Computed values

bare Mo(110), Ti atom (in Br4Ti; bonded to 4 Br, and to 4 Mo of the surface) of reacted TiBr4 (split into Br2Ti (on Mo) and 2 × Br (on Mo)), coverage 0.89 per nm²
functional: r2SCAN on r2SCAN+rVV10 geometries
remark: other products may be lower
Bader charge of Ti (ground state): 1.26 e
Bader charge of Ti (with the core hole, counting its charge): 0.89 e
adsorbate's gain of Bader electrons with the core hole (which overstates the charge transfer): 1.29

pristine (101) facet of anatase TiO2, surface Ti atom (bonded to 5 O, and to O of the adsorbate; 0.8 Å below the adsorbate-free surface's top heavy atom) beside intact adsorbed CoCp(CO)2, surface coverage 0.86 nm⁻²
functional: r2SCAN on r2SCAN+rVV10 geometries
Bader charge of Ti (ground state): 2.28 e

interstitial Ti in amorphous HfSiO4, q = +3, cell-to-cell mean
functional: r2SCAN
remark: a learned potential made the glass
Bader charge of Ti (at the start of migration): 2.03 e
net spin moment (at the start of migration): 1 μB
distance from Ti to its nearest atom (at the start of migration): 1.91 Å
strain energy of the glass (at the start of migration): 5.39 eV

β-Si3N4(0001) with 6.0 NH2 and 6.0 NH per nm², Ti atom (in Cl3H5HfN3Ti; bonded to 2 N and 3 Cl, and to N of the surface) of the adsorbed product of the step Hf-N-H* + TiCl4 → Hf-N-TiCl3* + HCl (earlier: HfCl4 binds at N-H and loses Cl as HCl, then NH3 replaces the grafted group's Cl with NH2, releasing HCl (three times)), coverage 0.67 per nm²
functional: r2SCAN on r2SCAN+rVV10 geometries
remark: the product may have lower forms; less sure, as electrons probably drifted into a level that the hole pulls down
Bader charge of Ti (with the core hole, counting its charge): 1.81 e
adsorbate's gain of Bader electrons with the core hole (which overstates the charge transfer): 0.30

orthorhombic rhodium silicide (RhSi) (space group Pnma), vacancy-mediated titanium diffusion, Rh sublattice, paired with V_Rh, lattice parameters b < a < c
functional: r2SCAN
Bader charge of Ti (at the transition state): 1.42 e
magnetic moment of Ti (at the transition state): 0 μB
relaxation volume (at the transition state): 6.6 Å³
shortest Ti-Si distance (at the transition state): 2.48 Å
shortest Ti-Rh distance (at the transition state): 2.62 Å

2H-MoS2 (space group P63/mmc), Ti on Mo's site, 2H polytype, at the measured lattice, charge 0, atom: Ti with 6 S at 2.40 to 2.41 Å, part of the defect
functional: r2SCAN
Bader charge of Ti (ground state): 1.61 e

an extra Ti atom in amorphous LaAlO3, charge 0, mean over cells' lowest sites
functional: r2SCAN
remark: a learned potential made the glass; charge or spin leaves the guest in some cells
Bader charge of Ti: 1.38 e
net spin moment: 2 μB